Calculated properties

1. Ta2Si (No. 140), neutral hydrogen interstitial, periodic cell with 24 atoms: DFT (PBEsol) N(E) within ~0.4 eV of E_F 0.561 states/eV per atom
2. rock-salt TiN, neutral vacancy on the titanium sublattice, periodic cell with 32 atoms: r2SCAN meta-GGA N(E) within ~0.4 eV of E_F 0.418 states/eV per atom
3. Si2CGe (No. 160), neutral vacancy on the germanium sublattice, periodic cell with 28 atoms: DFT-LDA N(E) within ~0.4 eV of E_F 0.146 states/eV per atom
4. NbMoS3Se (No. 156), bromine dopant on a sulfur site (site 3 of 3), on 1 of 12 sublattice sites: rev-vdW-DF2 N(E) within ~0.4 eV of E_F 0.284 states/eV per atom
5. Pt3CuAl4 (No. 146), tin dopant on an aluminum site (next to 1 Cu and 6 Pt), 12.5% Sn doping: r2SCAN+rVV10+SOC N(E) within ~0.4 eV of E_F 0.253 states/eV per atom
6. ordered Zr0.5Ti0.5Si (No. 26), hafnium dopant on a zirconium site, 12.5% Hf doping: optB88-vdW N(E) within ~0.4 eV of E_F 0.386 states/eV per atom
7. TaWTe4 (No. 187), antimony dopant on a tellurium site (next to 3 Ta), 25% Sb doping: revPBE (remark: doubtful: the average over energy may be far from the value at the Fermi level itself, and can even change the other way) N(E) within ~0.4 eV of E_F 0.433 states/eV per atom
8. ordered GeS0.5Se1.5 (No. 156): PBE+D3(BJ) N(E) within ~0.4 eV of E_F 0.246 states/eV per atom
9. VWTa2Ge2Si6 (No. 107): PW91 N(E) within ~0.4 eV of E_F 0.293 states/eV per atom
10. HfZrTi2N4 (No. 139): DFT (PBEsol) N(E) within ~0.4 eV of E_F 0.407 states/eV per atom
11. RuPdSi4 (No. 166), neutral vacancy on the silicon sublattice (4-fold site), periodic cell with 24 atoms: WC (remark: doubtful) N(E) within ~0.4 eV of E_F 0.360 states/eV per atom
12. Pt2LiAg3H4 (C2): SCAN N(E) within ~0.4 eV of E_F 0.114 states/eV per atom
13. Heusler MnNi2Sb: DFT (PBEsol) N(E) within ~0.4 eV of E_F 0.573 states/eV per atom, DOS spin polarization near E_F -12.50 %, maximum spin magnetic moment on a single atom 3.478 μB
14. gray tin (Sn): DFT (PBEsol) N(E) within ~0.4 eV of E_F 0.102 states/eV per atom, ω_max(Γ) of the simulation cell 176.1 cm⁻¹
15. spinel Co3S4: DFT-LDA N(E) within ~0.4 eV of E_F 0.622 states/eV per atom
16. ordered TiSi0.75Ge0.25 (No. 69): DFT (PBE) N(E) within ~0.4 eV of E_F 0.633 states/eV per atom
17. Nb2CO (No. 189), hafnium dopant on a niobium site (next to 3 C and 3 O), 16.7% Hf doping: r2SCAN meta-GGA N(E) within ~0.4 eV of E_F 0.121 states/eV per atom
18. In4N2PSb (No. 1): DFT (PBE) N(E) within ~0.4 eV of E_F 0.201 states/eV per atom
19. Na (Im-3m): rSCAN (remark: doubtful) N(E) within ~0.4 eV of E_F 0.491 states/eV per atom
20. A15 Ta3Au, zinc dopant on a gold site, 25% Zn doping: DFT (PBE) N(E) within ~0.4 eV of E_F 0.844 states/eV per atom
21. KNaVF6 (No. 216), tantalum dopant on a vanadium site, on 1 of 4 sublattice sites: DFT (PBEsol) (remark: doubtful) N(E) within ~0.4 eV of E_F 0.360 states/eV per atom, DOS spin polarization near E_F 95.89 %
22. TaRuO4 (Pmmm): DFT-LDA N(E) within ~0.4 eV of E_F 0.587 states/eV per atom
23. TaNbCo4 (F-43m), neutral Co-on-Ta antisite, 24-atom cell: DFT (PBEsol) N(E) within ~0.4 eV of E_F 1.438 states/eV per atom, DOS spin polarization near E_F -12.48 %, maximum spin magnetic moment on a single atom 0.976 μB
24. Hf3As2S3 (P-62m), P substituting for As, 1 in 6: DFT (PBE) N(E) within ~0.4 eV of E_F 0.176 states/eV per atom
25. Li2CdSnGe2 (R3m), neutral Cd vacancy, 24-atom cell: DFT (PBEsol) N(E) within ~0.4 eV of E_F 0.235 states/eV per atom
26. Li2AuP (P-3m1), neutral Au vacancy, under +1.2% of biaxial strain in the (0001) plane (on the ordered crystal's own axes), 72-atom cell: DFT (PBEsol) N(E) within ~0.4 eV of E_F 0.087 states/eV per atom
27. Si3C2Ge (Imm2), B substituting for C, 25% B: DFT (PBEsol) N(E) within ~0.4 eV of E_F 0.077 states/eV per atom
28. YTaC2 (No. 166), zirconium dopant on a tantalum site, on 1 of 7 sublattice sites: r2SCAN meta-GGA N(E) within ~0.4 eV of E_F 0.187 states/eV per atom
29. ordered Sn0.4Ge0.6 (No. 8), indium dopant on a tin site (next to 1 Ge and 3 Sn), 12.5% In doping: r2SCAN+D3(BJ) N(E) within ~0.4 eV of E_F 0.109 states/eV per atom
30. rock-salt LuS (No. 225): optB88-vdW N(E) within ~0.4 eV of E_F 0.400 states/eV per atom
31. ThGeTe (No. 139), chlorine dopant on a tellurium site, on 1 of 10 sublattice sites: optB86b-vdW (remark: doubtful) N(E) within ~0.4 eV of E_F 0.281 states/eV per atom
32. In2CTe (No. 160), zinc dopant on an indium site (3-fold site), 12.5% Zn doping: DFT (PBE) N(E) within ~0.4 eV of E_F 0.182 states/eV per atom